DFT results

DFT (PBE) predicts that Cu on the Zn site (CuZn) (site 2 of 2) in ordered Mg0.4Zn0.6O (R-3m, rhombohedral) (1 in every 12 substituted) has a substitution energy of 1.95 eV. PBE+D3(BJ) gives MgGaAlO4 (Imma) a theoretical widest gap in the density of states around EF of 3.976 eV and a theoretical gap between the highest occupied and lowest unoccupied levels of 3.976 eV. DFT (PBEsol) predicts that ordered Sn0.5Ge0.5Te (010) (Cm, monoclinic) (d_slab = 8.6 Å) has a conduction band minimum below the vacuum level of 4.07 eV. PBE+D3(BJ) gives NbW2MoS8 (Cm) a density of states within about 0.4 eV of the Fermi energy of 0.230 states/eV per atom. PET-MAD-S 1.6 (machine-learned potential) predicts that MgAg (R-3m, rhombohedral) (remark: without LO-TO splitting) has a top zone-centre optical mode of 221 cm⁻¹. DFT (PBE) gives Ag2Co2AlGaO6 (Pmm2, orthorhombic) (remark: not the ground state) an average distance between Al and its 5 nearest neighbours of 1.878 Å. DFT (PBE) gives the (11-20) surface of In4GaAs2Sb3 (R3m) (4.5 Å film) a mean nearest-neighbour (NN) spacing of 2.663 Å, a geometric slab thickness excluding atomic radii of 3.178 Å and a minimum distance between any two atoms of 2.449 Å. PBE+D3(BJ) gives a 2D sheet of ordered InSe0.5S0.5 (R3m, rhombohedral) (4L) (remark: doubtful) an ionization energy of 5.93 eV.